With HSE, we obtain for T-YTaO4 in I41/a a theoretical VBM–CBM gap of 6.1 eV. When YTaO4 (phase not stated) is measured, the optical gap is 5.0 eV (luminescence excitation spectrum).
With r²SCAN, we obtain for LiVN in P4/nmm a V/N of 10 Å^3/atom.